DFT results

compound & case & theory & remark & result \\
\hline
a-SnO$_{2}$ & one triplet O2 molecule, most stable site in a single supercell, center 1.83 Å from the nearest unperturbed host atom, shortest guest–host distance d(O–O) = 2.38 Å, static & r2SCAN+rVV10 & a learned potential made the glass; the search can miss sites where the gas takes an electron or reacts & Bader charge of the molecule -0.16 e; share of the free molecule's spin that stays on it 0.92; bond length in the molecule 1.227 Å; largest displacement of an atom of the glass 0.57 Å; strain energy of the glass 0.64 eV \\
a-As$_{2}$Se$_{3}$ & one NO molecule, saddle-point configuration at one amorphous cell's bottleneck, nearest atom 1.96 Å from the bottleneck center in the gas-free matrix, minimum penetrant–matrix distance N–Se 2.66 Å & r2SCAN+rVV10 & a learned potential made the glass; the search can miss sites where the gas takes an electron or reacts & Bader charge of the molecule -0.20 e; share of the free molecule's spin that stays on it 0.87; bond length in the molecule 1.178 Å; largest displacement of an atom of the glass 1.40 Å; strain energy of the glass 0.55 eV \\
Si$_{46}$N$_{32}$C$_{26}$H$_{28}$ model of a-SiCN:H at 21 at% H & one H2O molecule, at one cell's bottleneck, in a ring of 8 Si, 4 C and 4 N atoms, centred 1.68 Å from the nearest atom of the undisturbed glass, closest contact H to N 1.52 Å, at the transition state & r2SCAN+rVV10 & the glass is a bond-switching model; for the intact gas, which may also react with the glass & Bader charge of the molecule -0.08 e; longest bond length in the molecule 1.005 Å; largest displacement of an atom of the glass 0.42 Å; strain energy of the glass 0.53 eV \\
a-HfAl$_{2}$O$_{5}$ & one H2 molecule, most favorable site in one cell, center to nearest glass atom 2.27 Å before insertion, shortest contact after insertion 2.03 Å for H–O, no thermal motion & r2SCAN+rVV10 & a learned potential made the glass; for the intact gas, which may also react with the glass & Bader charge of the molecule -0.02 e; bond length in the molecule 0.753 Å; largest displacement of an atom of the glass 0.20 Å; strain energy of the glass 0.11 eV \\
amorphous Si$_{44}$O$_{66}$ cell representing SiOₓ at x = 1.5 & one NH3 molecule, most favorable site in one cell, center to nearest glass atom 2.47 Å before insertion, shortest contact after insertion 2.18 Å for N–Si, no thermal motion & r2SCAN+rVV10 & the glass is a bond-switching model & Bader charge of the molecule 0.06 e; longest bond length in the molecule 1.023 Å; largest displacement of an atom of the glass 0.23 Å; strain energy of the glass 0.55 eV \\
a-ZrO$_{2}$ & one triplet O2 molecule, saddle-point configuration at one amorphous cell's bottleneck, nearest atom 1.53 Å from the bottleneck center in the gas-free matrix, minimum penetrant–matrix distance O–Zr 2.12 Å & r2SCAN+rVV10 & a learned potential made the glass; bonds of the glass change; the search can miss sites where the gas takes an electron or reacts; for the intact gas, which may also react with the glass; the gas reacts beyond the saddle; a lower path may be missing & Bader charge of the molecule -0.23 e; share of the free molecule's spin that stays on it 0.85; bond length in the molecule 1.252 Å; largest displacement of an atom of the glass 0.84 Å; strain energy of the glass 2.04 eV; strain energy that stays once the gas is removed 0.16 eV \\
amorphous CaMgSi2O6 & one H2 molecule, at one cell's lowest site, centred 2.62 Å from the nearest atom of the undisturbed glass, closest contact H to O 2.38 Å, at rest & r2SCAN+rVV10 & a learned potential made the glass & Bader charge of the molecule -0.01 e; bond length in the molecule 0.748 Å; largest displacement of an atom of the glass 0.07 Å; strain energy of the glass 0.02 eV \\
amorphous Ta3N5 & one triplet O2 molecule, at one cell's lowest site, centred 2.7 Å from the nearest atom of the undisturbed glass, closest contact O to N 2.73 Å, at rest & r2SCAN+rVV10 & a learned potential made the glass; the search can miss sites where the gas takes an electron or reacts; for the intact gas, which may also react with the glass & Bader charge of the molecule -0.15 e; share of the free molecule's spin that stays on it 0.92; bond length in the molecule 1.234 Å; largest displacement of an atom of the glass 0.09 Å; strain energy of the glass 0.05 eV \\
a-Na$_{2}$Si$_{2}$O$_{5}$ & one H2 molecule, most favorable site in one cell, center to nearest glass atom 2.83 Å before insertion, shortest contact after insertion 2.53 Å for H–O, no thermal motion & r2SCAN+rVV10 & a learned potential made the glass & Bader charge of the molecule -0.01 e; bond length in the molecule 0.751 Å; largest displacement of an atom of the glass 0.03 Å; strain energy of the glass 0.00 eV \\
a-GeS$_{2}$ & one HCl molecule, most favorable site in one cell, center to nearest glass atom 2.92 Å before insertion, shortest contact after insertion 2.12 Å for H–S, no thermal motion & r2SCAN+rVV10 & a learned potential made the glass; for the intact gas, which may also react with the glass & Bader charge of the molecule -0.08 e; bond length in the molecule 1.323 Å; largest displacement of an atom of the glass 0.51 Å; strain energy of the glass 0.10 eV \\
a-GeSe$_{2}$ & one H2 molecule, saddle-point configuration at one amorphous cell's bottleneck, nearest atom 2.29 Å from the bottleneck center in the gas-free matrix, minimum penetrant–matrix distance H–Se 2.49 Å & r2SCAN+rVV10 & a learned potential made the glass & Bader charge of the molecule -0.03 e; bond length in the molecule 0.749 Å; largest displacement of an atom of the glass 0.44 Å; strain energy of the glass 0.19 eV \\